amorphous Ga-Zn oxide (Ga:Zn = 1:2), O atom (bonded to 1 Ga and 2 Zn; 2.67 Å from the defect) at interstitial H (charge -1; as H on metal; nearest metals Zn at 1.6 Å, Zn at 1.7 Å, Ga at 2.5 Å, Zn at 2.9 Å and Zn at 2.9 Å) by DFT-r2SCAN (remark: not checked against measurements; a learned potential made the glass; usually not the lowest form at this charge; includes a lasting rearrangement of the glass; without the cell's charged background, about 0.2 eV higher per unit of positive charge; with the core hole its sign may differ) -> O 1s binding energy shift in the initial-state approximation, relative to the O mean in the pristine film -0.24 eV, O 1s binding energy shift without final-state effects, relative to the same atom in the absence of the defect -0.07 eV
Ga-Zn-O in the amorphous phase (Ga:Zn at. ratio 2:1), Ga atom (bonded to 4 O; 3.29 Å from the defect) at an O vacancy holding two H (charge +2; as one H on metal and a hydroxyl; the missing O was bonded to 2 Ga and 2 Zn; nearest metals Ga at 1.9 Å, Zn at 1.9 Å, Ga at 2.4 Å, Zn at 2.5 Å and Zn at 3.3 Å) by LAK on r2SCAN geometries (remark: such values missed their lab check; a learned potential made the glass) -> ⁷¹Ga quadrupolar coupling constant C_Q 30.0 MHz
Al solute at the Σ9(114)[1-10] STGB in bcc W, one impurity atom per 0.85 nm² by DFT-r2SCAN (remark: not checked against measurements) -> free-surface segregation energy, ΔE_seg^FS, relative to substitutional solute in bulk W, for the lowest-energy site on either fracture surface (negative = segregation favored) -2.07 eV
monoclinic HfO2 [P21/c], F on O's site next to In on Hf's site, charge -1, spin 1/2, on the O site with 3 Hf at a mean 2.08 Å, about C1 symmetry, nucleus: In with 6 O at 2.16 to 2.41 Å and 1 F at 2.28 Å, part of the defect and with the most spin by DFT-HSE06 (remark: this charge is never the stable one) -> local spin population from Voronoi analysis 0.414 electrons, local s-channel spin population (PAW-sphere projection) 0.426 electrons, net p-electron spin within the atom's projector augmented-wave sphere 0.021 electrons, d-orbital spin population in the atom's PAW sphere 0.002 electrons
initially bare bixbyite Y2O3(111), after replacing 3.1 O per nm² by S, 1.94 nm² cell by r2SCAN+rVV10 -> change in vacuum level on surface modification, aligned to the potential in the slab interior 1.84 eV
gas-phase abstraction Ru(EtCp)2 + F → Ru(cyclo[C(CH2CH2)CHCHCHCH])(EtCp) + HF by ωB97X-D3(BJ) -> C–H interatomic distance for the bond that reacts in the first reactant 1.10 Å, Mayer bond index for the C-H bond that reacts in the first reactant 0.97, Hirshfeld partial charge on the Ru atom of the first reactant 0.30 e, reaction-centre C charge in the first reactant by Hirshfeld partitioning -0.12 e
CeO₂ (ceria) [Fm-3m, No. 225], cleavage along the (110) plane, CaF2-type, interlayer spacing of 1.92 Å at the cleavage plane, mixed Ce–O termination on both faces by r2SCAN+rVV10 on r2SCAN geometries (remark: not checked against measurements; may depend on the slab's thickness) -> relaxed cleavage energy (sum over both faces, 1×1 cell) 2.87 J/m2
a shorted capacitor of polar (Pca21) Hf0.5Zr0.5O2 (001) on Ti-ended TiN(111) and under Mo(110), 8 cation planes thick, ordered alloy, rock-salt TiN and bcc Mo strained to fit the film, abrupt single-domain model, polarization counted from cubic fluorite, polarized away from the top interface by PBEsol on r2SCAN+rVV10 geometries (remark: not checked against measurements; the film became distorted at an interface) -> electric field in the film perpendicular to the interfaces (positive in the polarisation direction) -5.5 MV/cm
gas-phase reaction MoCl₃F₂ + HF → MoCl₂F₃ + HCl by r2SCAN-D4//ωB97X-D3(BJ) (remark: the same calculation in ωB97M-V missed its lab check on transition metals' reaction enthalpies) -> ΔH_rxn at 298 K -6.5 kJ mol⁻¹
pristine Si(001)(2×1), band of the twist of BH2 bonded to C and Si (one mode per cell) at the reacting site after the step BH3(g) → BH2* + H* (at the two atoms of one dimer (bare Si and bare C)), A_cell = 2.4 nm² by rev-vdW-DF2 (remark: the product may have lower forms) -> harmonic frequency ω 420 cm⁻¹
BaF₂ surface with (111) orientation, reaction Ba* + pyridine(g) → Ba(py)* (py = pyridine) at a top Ba atom (originally bonded to 7 F), A = 1.48 nm² per surface cell by rev-vdW-DF2//r2SCAN+rVV10 (remark: not checked against measurements) -> ΔE_uptake of the ligand -0.46 eV
alpha-quartz SiO2 [P3221], Al on Si's site next to Zr on Si's site, charge 0, spin 1/2, about C1 symmetry, nucleus: Zr with 4 O at 1.90 to 2.03 Å, part of the defect, 2.03 Å from the atom with the most spin by r2SCAN on HSE06 geometries (remark: HSE06, which gave the structure, may spread the hole too far; the isotropic part is numerically unsure by about 3 MHz; the isotropic part lacks core polarization; in a test radical the isotropic part was over 25% off the all-electron value) -> ⁹¹Zr isotropic hyperfine coupling constant 11.0 MHz
monolayer PtSSe on monolayer HfS₂, S-Pt-Se from the bottom, in the stacking halfway between AbC AcB and AbC BaC, stacking sequence read from the bottom up, capital letters denote anions, lattice-matched by strain by DFT (LDA) (remark: not checked against measurements) -> energy referenced to the AbC AcB stacking order 21.48 meV per unit cell, interlayer separation measured between the facing planes of atoms 2.918 Å, dipole potential step (upper vacuum relative to lower vacuum) 582.0 mV
Mg_2 cluster on monolayer MoTe₂, lowest-energy geometry found, no chemical reaction with the support by HSE06+D3(BJ)//r2SCAN+rVV10 (remark: the same calculation in r2SCAN+rVV10 missed its lab check) -> cluster binding energy per atom vs. separated adatoms on the surface (positive = bound) 0.18 eV, adatom detachment energy (one atom, final state an isolated adatom) 0.37 eV, mean adsorption energy per atom relative to free atoms (positive = exothermic) 0.67 eV
cassiterite (tin dioxide), nearest-neighbor V_Sn–Ta_Sn pair, ground-state structure at each charge state q by DD-r2SCAN (remark: not checked against measurements) -> defect relaxation volume in charge state -3 at E_F = E_VBM 7.5 Å³, relaxation volume at charge -3, Fermi level at the bottom of the conduction band -18.3 Å³, gradient of formation energy against tensile biaxial strain, (001) plane, charge -3, p-type limit (E_F at VBM) -196 meV/%, first derivative of the defect formation energy with respect to tensile strain, [100] uniaxial stress, q = -3, Fermi level pinned at the top of the valence band -39 meV/%
single Co adatom on the Ru(0001) surface alloy with 25 at.% Mg in the outermost layer by RPBE (remark: not checked against measurements; the added element's arrangement is assumed) -> E_a for hopping along the fast-diffusion direction 1.141 eV, E_a for exchange with a surface atom 1.641 eV
Si-O bond-breaking step in the wet etch of Si(CH₃)₂(OH)-OSiH₃ (low-k organosilicate glass cluster model) by aqueous HF with HCl, 3 additional explicit water molecules, 1 M preassociated etchant, associative pathway by ωB97M-V/SMD//B3LYP-D4 (remark: this method missed its lab check) -> relative Gibbs energy of the pre-reactive complex (25 °C, separated reactants as zero) 17.9 kJ mol⁻¹, ΔG‡(TS1) vs. separated reactants (Si–F formation + H transfer, 25 °C) 59.1 kJ mol⁻¹, G_rel of the 1st intermediate (adduct, T = 25 °C, referenced to separated reactants) 51.5 kJ mol⁻¹, G(TS2) − G(separated reactants) for H transfer at 25 °C 56.6 kJ mol⁻¹, G(INT2, adduct) − G(separated reactants) at 25 °C 54.4 kJ mol⁻¹, product-complex free energy at 25 °C, referenced to the free reactants -1.2 kJ mol⁻¹
bromellite (beryllium oxide), Liᵢ center, q = +1 by r2SCAN + T-matrix (remark: not checked against measurements; the defect's scattering is probably a little low; a charged defect's resonance can depend on the cell's size) -> ν_res, lowest resonant scattering frequency of phonons, sharp or broad, from phase shifts 13 THz
monoclinic HfO₂(010) sandwiched between W(110) electrodes with 5.6 additional O atoms/nm², W atom (bonded to 1 O at 1.99 Å and 10 W at 2.64 to 3.28 Å; 2.3 Å from the defect's centre; in the electrode's outer plane) at an O vacancy (1.8 Å into the monoclinic HfO2(010) from the electrode's outer plane) in a stack by r2SCAN ΔSCF (remark: atoms' shifts narrowly missed their lab check; one small model of the interface) -> XPS binding-energy shift of W 4f from the same atom's defect-free value -0.30 eV
Ni (nickel) [Fm-3m, No. 225], free-standing (100) nanofilm (thickness 0.69 nm), 4-atomic-layer film with current flowing along [011] at 300 K by r2SCAN on rescaled PBEsol geometries (remark: not checked against measurements) -> ballistic conductance per unit width at E − E_F = -0.2 eV 14.7 G₀/nm, ballistic conductance per unit width at E − E_F = -0.1 eV 14.7 G₀/nm, ballistic conductance per unit width at E − E_F = +0.1 eV 14.0 G₀/nm, ballistic conductance per unit width at E − E_F = +0.2 eV 13.7 G₀/nm
amorphous In-Ga-Zn oxide (In:Ga:Zn = 10:1:1), Ga atom (bonded to 4 O at 1.84 to 1.91 Å), defect-free, quenched sample 7 by LAK on r2SCAN geometries (remark: such values missed their lab check; a learned potential made the glass; the sign means little, as η is near 1) -> ⁷¹Ga quadrupolar coupling constant C_Q -12.9 MHz
HfO₂:Sc (Pca2₁, 12.5% cation-site substitution, 3.12% of O sites vacant for charge balance), (001) film, biaxial strain ε = +2%, one Hf₂₈Sc₄O₆₂ quasirandom cell, lowest-lying unconstrained +P to −P path found, 32 f.u. by r2SCAN+rVV10 (remark: not checked against measurements; the path passes a structure below both polar states) -> polarization reversal barrier 23.9 meV per formula unit
4H-SiC [P63mc], C on Si's site next to interstitial C, 4H polytype, charge +1, spin 1/2, on the quasi-cubic site of Si, about Cs symmetry, nucleus: C with 1 C at 1.47 Å and 3 Si at 1.90 to 2.02 Å, 2.34 Å from the atom with the most spin by PBEsol on HSE06 geometries -> ¹³C isotropic hyperfine parameter a_iso 51.1 MHz, dipolar part of the ¹³C hyperfine interaction, (A∥ − A_iso)/2 3.89 MHz, local spin population from Voronoi analysis 0.043 electrons
a bilayer of H-WSeTe (Se-W-Te from the bottom) on H-WSeTe (Te-W-Se from the bottom) sliding from AbA BcB to AbA CaC stacking, sites lettered from the bottom, anions in capitals by optB86b-vdW (remark: not checked against measurements) -> lattice constant set equal to that of the freestanding monolayer 3.410 Å, Δ(V_vac,top − V_vac,bottom) 139.7 mV, switchable out-of-plane polarization P_2D (half the absolute change in dipole per area) 0.618 pC/m, single-layer 2D elastic constant C11 109.8 N/m, single-layer 2D elastic constant C12 17.9 N/m
polar orthorhombic (Pca21) Hf0.5Zr0.5O2 with Sr on 3.12% of the cation sites and compensating vacancies on 1.56% of the O sites, (111) film at +1% biaxial strain, one quasi-random Zr16Hf15SrO63 cell, uniform polarization reversal with oxygen crossing the cation planes, through Pbcm by DFT-PBEsol (remark: the same calculation in r2SCAN+rVV10 missed its lab check; real films switch at far lower fields) -> forward intrinsic coercive field (maximum-slope estimate from the switching path) 18.4 MV/cm, ideal coercive field from the steepest point of the switching energy profile, backward 16.8 MV/cm
reaction 5 TiCpCl3(g) + 7 SiH3N(CH3)2(g) → Ti5Si3(s) + 4 cyclo[CH(SiH3)CHCHCHCH](g) + CpH(g) + 7 CH3NCH2(g) + 15 HCl(g) by rev-vdW-DF2 (remark: this method missed its lab check, putting depositions too far uphill) -> electronic contribution to the reaction energy 27.84 eV, reaction Gibbs energy at 200 °C with all gaseous species at partial pressures of 1 bar 16.53 eV, reaction Gibbs energy at 300 °C with all gaseous species at partial pressures of 1 bar 14.48 eV, reaction Gibbs energy at 400 °C with all gaseous species at partial pressures of 1 bar 12.43 eV
wurtzite AlN [P63mc], Co on Al's site, charge -1, spin 3/2, about C3v symmetry, nucleus: Al with 4 N at 1.86 to 1.90 Å, 3.07 Å from the atom with the most spin, mean of 3 alike by DD-PBE0 on HSE06 geometries -> aluminum-27 nuclear quadrupole coupling eQV_zz/h -2.84 MHz, local spin population from Voronoi analysis 0.004 electrons
ligand redistribution SnH₂(CH₃)₂(g) + BH₃(g) → SnH₃(CH₃)(g) + BH₂CH₃(g) by transition-state theory with Eckart tunneling on PW6B95-D3(BJ)//ωB97X-D3(BJ) (remark: not checked against measurements) -> log₁₀ of the rate coefficient in cm³ molecule⁻¹ s⁻¹ at 100 °C in the high-pressure limit -16.8, log₁₀ of the rate coefficient in cm³ molecule⁻¹ s⁻¹ at 200 °C in the high-pressure limit -16.1, log₁₀ of the rate coefficient in cm³ molecule⁻¹ s⁻¹ at 300 °C in the high-pressure limit -15.5, log₁₀ of the rate coefficient in cm³ molecule⁻¹ s⁻¹ at 400 °C in the high-pressure limit -15.1
polar o-phase (Pca21) HfO₂ (111) layer between two grounded Ni (111) contacts, 6 cation layers, mismatch taken up by straining the fcc Ni, abrupt interfaces, no domain walls, P = 0 taken at cubic fluorite by HSE06 band edges on the r2SCAN+rVV10 line-up (remark: this method missed its lab check) -> Schottky barrier for electrons Φ_Bn (P away from the contact) 2.31 eV, electron injection barrier at the electrode to which the polarization points 2.39 eV, hole Schottky barrier height with polarization pointing away from the interface 3.80 eV, φ_Bp at the interface where P points from the film into the electrode 3.72 eV
MgO (magnesium oxide), nearest-neighbor V_O–Ti_Mg pair, charge 0, spin 1, about C4v symmetry, nucleus: Mg with 6 O at 2.09 to 2.11 Å, 3.07 Å from the atom with the most spin, mean of 4 alike by r2SCAN on HSE06 geometries -> ²⁵Mg NQCC -0.39 MHz, local spin population from Voronoi analysis 0.003 electrons
GaN (gallium nitride), nearest-neighbor As_N–As_N pair, total magnetization (μB): 1 for q = +1, 0 for q = 0 by DFT-HSE06 (remark: such values missed their lab check) -> Franck–Condon shift d_FC in charge state +1, from the geometry of charge state 0 0.54 eV, Huang–Rhys factor S for relaxation in charge state +1 from the geometry of charge state 0 21, ħΩ (charge +1, +1/0 configuration coordinate) 21 meV, Franck–Condon shift d_FC in charge state 0, from the geometry of charge state +1 0.64 eV, Huang–Rhys factor S for relaxation in charge state 0 from the geometry of charge state +1 23, ħΩ (charge 0, +1/0 configuration coordinate) 23 meV
the gas-phase ligand exchange VOCl3 + SiH2I2 → VOCl2I + SiH2ClI by transition-state theory with Eckart tunneling on ωB97M-V//ωB97X-D3(BJ) (remark: not checked against measurements) -> log10(k_∞/k_coll) at 100 °C -19.8, log10(k_∞/k_coll) at 200 °C -16.9, log10(k_∞/k_coll) at 300 °C -15.0, log10(k_∞/k_coll) at 400 °C -13.6